DFT (PBEsol) gives Y3CuIn2Al3 (space group P-62m) a single-crystal elastic constant C33 of 127.0 GPa, a single-crystal elastic constant C44 of 74.80 GPa, an isotropic Poisson ratio (VRH) of 0.255, a longitudinal acoustic velocity (polycrystalline average) of 5.021 km/s, a transverse wave speed c_T in a polycrystalline solid of 2.879 km/s and an elastic Debye temperature θ_D of 344.1 K.
DFT (PBEsol) gives RbCdGaBr6 (space group P312) a single-crystal elastic constant C33 of 14.37 GPa, a single-crystal elastic constant C44 of 5.61 GPa, an isotropic Poisson ratio (VRH) of 0.333, a longitudinal acoustic velocity (polycrystalline average) of 2.365 km/s, a transverse wave speed c_T in a polycrystalline solid of 1.183 km/s and an elastic Debye temperature θ_D of 121.4 K.
DFT (PBEsol) gives Ba2Sc2O5 (space group P4/mmm) a single-crystal elastic constant C33 of 161.5 GPa, a single-crystal elastic constant C44 of 51.96 GPa and an isotropic Poisson ratio (VRH) of 0.321.
DFT (PBEsol) gives SrInGeH (space group P3m1) a single-crystal elastic constant C33 of 52.69 GPa, a single-crystal elastic constant C44 of 33.93 GPa, an isotropic Poisson ratio (VRH) of 0.205, a longitudinal acoustic velocity (polycrystalline average) of 4.059 km/s, a transverse wave speed c_T in a polycrystalline solid of 2.473 km/s and an elastic Debye temperature θ_D of 294.3 K.
DFT (r2SCAN) gives InAl5Sb6 (space group R3) a single-crystal elastic constant C33 of 114.1 GPa, a single-crystal elastic constant C44 of 24.25 GPa, an isotropic Poisson ratio (VRH) of 0.264, an estimated Vickers hardness (empirical correlation) of 4.524 GPa, a longitudinal acoustic velocity (polycrystalline average) of 4.577 km/s and a transverse wave speed c_T in a polycrystalline solid of 2.591 km/s.
DFT (PBEsol) predicts that Ti2Ru3AgAl2 (space group I-4m2) has a single-crystal elastic constant C33 of 268.7 GPa, a single-crystal elastic constant C44 of 104.5 GPa, an isotropic Poisson ratio (VRH) of 0.314, a longitudinal acoustic velocity (polycrystalline average) of 6.201 km/s, a transverse wave speed c_T in a polycrystalline solid of 3.230 km/s and an elastic Debye temperature θ_D of 445.1 K.
rVV10 predicts that Ti3SSe3Te2 (space group P3m1) has a single-crystal elastic constant C33 of 42.93 GPa, a single-crystal elastic constant C44 of 10.48 GPa and an isotropic Poisson ratio (VRH) of 0.266.
DFT (PBEsol) predicts that Ti2MoB2 (space group P4/mbm) has a single-crystal elastic constant C33 of 397.5 GPa, a single-crystal elastic constant C44 of 167.8 GPa, an isotropic Poisson ratio (VRH) of 0.216, a longitudinal acoustic velocity (polycrystalline average) of 8.450 km/s, a transverse wave speed c_T in a polycrystalline solid of 5.083 km/s and an elastic Debye temperature θ_D of 747.8 K.
BEEF-vdW predicts that TiCoSi (space group P4/nmm) has a single-crystal elastic constant C33 of 337.1 GPa, a single-crystal elastic constant C44 of 77.63 GPa, an isotropic Poisson ratio (VRH) of 0.274, a longitudinal acoustic velocity (polycrystalline average) of 7.224 km/s, a transverse wave speed c_T in a polycrystalline solid of 4.033 km/s and an elastic Debye temperature θ_D of 563.5 K.
hybrid DFT (HSE06) gives Ta2WSiC4 (space group P3m1) a single-crystal elastic constant C33 of 430.7 GPa, a single-crystal elastic constant C44 of 49.60 GPa, an isotropic Poisson ratio (VRH) of 0.362, a longitudinal acoustic velocity (polycrystalline average) of 5.704 km/s, a transverse wave speed c_T in a polycrystalline solid of 2.656 km/s and an elastic Debye temperature θ_D of 381.2 K.
hybrid DFT (HSE06) predicts that Ti4Al3 (space group P6/mmm) has a single-crystal elastic constant C33 of 226.9 GPa, a single-crystal elastic constant C44 of 102.9 GPa, an isotropic Poisson ratio (VRH) of 0.169, a longitudinal acoustic velocity (polycrystalline average) of 8.123 km/s, a transverse wave speed c_T in a polycrystalline solid of 5.125 km/s and an elastic Debye temperature θ_D of 665.3 K.
DFT (PBEsol) gives BaCaZn (space group P4/mmm) a single-crystal elastic constant C33 of 29.48 GPa, a single-crystal elastic constant C44 of 13.24 GPa, a direction-averaged ω_p of 3.730 eV, an in-plane Drude plasma frequency of 4.013 eV, a Drude plasma energy ħω_p along the c axis of 3.087 eV and a product of resistivity and electron mean free path, averaged over directions of 17.15 10⁻¹⁶ Ω m².
DFT (PBEsol) gives BaSiF6 (space group R-3m) a single-crystal elastic constant C33 of 133.1 GPa, a single-crystal elastic constant C44 of 19.57 GPa, an isotropic Poisson ratio (VRH) of 0.303, a longitudinal acoustic velocity (polycrystalline average) of 4.667 km/s, a transverse wave speed c_T in a polycrystalline solid of 2.480 km/s and an elastic Debye temperature θ_D of 351.7 K.
DFT (PBEsol) gives TiPt3In2 (space group P4/mmm) a single-crystal elastic constant C33 of 189.9 GPa, a single-crystal elastic constant C44 of 53.63 GPa, a direction-averaged ω_p of 4.107 eV, an in-plane Drude plasma frequency of 4.800 eV, a Drude plasma energy ħω_p along the c axis of 2.130 eV and a product of resistivity and electron mean free path, averaged over directions of 17.28 10⁻¹⁶ Ω m².
DFT (PBEsol) predicts that ordered PbSi1.5Ge2.5 (space group R3m) has a single-crystal elastic constant C33 of 109.4 GPa, a single-crystal elastic constant C44 of 26.69 GPa, an isotropic Poisson ratio (VRH) of 0.283, a longitudinal acoustic velocity (polycrystalline average) of 4.110 km/s, a transverse wave speed c_T in a polycrystalline solid of 2.260 km/s and an elastic Debye temperature θ_D of 256.4 K.
hybrid DFT (HSE06) gives BaIr2Sb2 (space group I4/mmm) a single-crystal elastic constant C33 of 79.98 GPa, a single-crystal elastic constant C44 of 30.14 GPa, an isotropic Poisson ratio (VRH) of 0.283, a longitudinal acoustic velocity (polycrystalline average) of 3.510 km/s, a transverse wave speed c_T in a polycrystalline solid of 1.931 km/s and an elastic Debye temperature θ_D of 220.3 K.